PET-MAD-S 1.6 (machine-learned potential) predicts that NaSbSeTe (R3m, #160) has a frequency of the lowest Γ-point optical mode (negative values denote imaginary frequencies) of 52.36 cm-1.
DFT (LDA) gives AlGa3Sb4 (P3m1, #156) a frequency of the lowest Γ-point optical mode (negative values denote imaginary frequencies) of 35.63 cm-1.
In the lab, BaO (Fm-3m) shows a band gap of 4.2 eV (single crystal). PBE0 predicts that rock-salt barium monoxide has a theoretical band gap of 4.15 eV.
DFT (PBE) gives GaAlCdS4 (P2, #3) (-1% uniaxial strain along [100]) a longest Cd bond length in the first coordination shell of 2.567 Å and a mean transverse normal strain of 0.345 %.
PET-MAD-S 1.6 (machine-learned potential) gives SnGe (R3m) (+0.5% biaxial strain in the (0001) plane) a volume per atom of 29.4 Å^3/atom.
rev-vdW-DF2 gives VSeTe (P-3m1, #164) a formation enthalpy of -0.50 eV atom⁻¹.
GFN1-xTB (tight binding) gives Sn2GeSi (Pmm2) (+0.75% biaxial strain in the (001) plane) an E_strain of 0.696 meV/atom and an average in-plane stress (σxx + σyy)/2 (tensile > 0) of 0.547 GPa.
DFT (PBE) predicts that Ge5SiN8 (F-43m, #216) (remark: without LO-TO splitting) has an ω_max(Γ) of 826 cm-1.
DFT (PBEsol) gives TaOTe (Pmn21, #31) a volume per atom of 17.6 Å^3/atom.
r2SCAN+D3(BJ)-ATM predicts that caesium arsenide (Fm-3m, #225) (at 2 GPa) has an εs of 16.7.
DFT (r2SCAN) gives ZrHfSrBaO6 (P2/m, #10) (at 6 GPa) a conduction-band effective mass of 0.52 m_0.
DFT (LDA) predicts that Ni6Pt7Co (C2/m, #12) (+1.5% uniaxial strain along [001], other dimensions held) has an average nearest-neighbour interatomic distance of 2.581 Å, a minimum first-shell coordination distance d_min of Ni of 2.575 Å and a longest Ni bond length in the first coordination shell of 2.696 Å.
DFT (PBEsol) predicts that GeSiO4 (C2221) has a volume per atom of 13.5 Å^3/atom.
DFT (PBEsol) predicts that NbTaLi2O6 (C2, #5) (+1.2% uniaxial strain along [010]) has an a of 5.018 Å, a b-axis lattice constant of 9.710 Å, a unit cell dimension c of 5.043 Å, a calculated density of 5.298 g/cm³, an average nearest-neighbour interatomic distance of 1.976 Å and a minimum first-shell coordination distance d_min of Li of 2.049 Å.
DFT (PBEsol) predicts that ZnCdCaO3 (P3m1, #156) (-4.5% biaxial strain in the (0001) plane, other dimensions held) has an average nearest-neighbour interatomic distance of 2.025 Å, a minimum first-shell coordination distance d_min of Ca of 2.103 Å and a longest Ca bond length in the first coordination shell of 2.183 Å.
DFT (PBE) gives VBi2AsO8 (I-4, #82) a formation enthalpy of -1.58 eV atom⁻¹.
PW91 gives LiNa3I4 (P-43m, #215) a c44 of 0.35 GPa, a ν (Hill average) of 0.475, a polycrystalline longitudinal sound velocity of 2.075 km/s, an isotropic aggregate VS of 0.450 km/s and a Debye temperature (elastic) of 43.76 K.
LDA (VWN) predicts that PtCoGeSi (Pm, #6) has an average DOS within approximately ±0.2 eV of the Fermi level of 0.237 states/eV per atom.
optB88-vdW predicts that MoTiSi2 (Pmm2, #25) (-1.5% biaxial strain in the (001) plane) has an average DOS within approximately ±0.2 eV of the Fermi level of 0.474 states/eV per atom and a mean Fermi velocity ⟨vF⟩ of 4.983 10⁵ m/s.
DFT (r2SCAN) predicts that GaCdLa2 (Amm2, #38) (remark: doubtful: it includes the strain energy of another functional's geometry) has a formation enthalpy of -0.45 eV atom⁻¹.
DFT (PBE) predicts that GaLuO3 (P63/mmc, #194) has an orientationally averaged effective hole mass (harmonic average) of 1.178 m_0.
MACE-MPA-0 (machine-learned potential) predicts that HfTi2VO8 (P2) (+0.8% biaxial strain in the (010) plane) has an E_strain of 1.473 meV/atom and an average in-plane stress (σxx + σyy)/2 (tensile > 0) of 2.667 GPa.
DFT (PBEsol) predicts that tin(II) sulfide (Pnma, #62) has a longest S bond length in the first coordination shell of 2.677 Å.
r2SCAN+rVV10 gives rock-salt yttrium antimonide a ν (Hill average) of 0.242, a polycrystalline longitudinal sound velocity of 4.505 km/s, an isotropic aggregate VS of 2.628 km/s and a Debye temperature (elastic) of 280.3 K.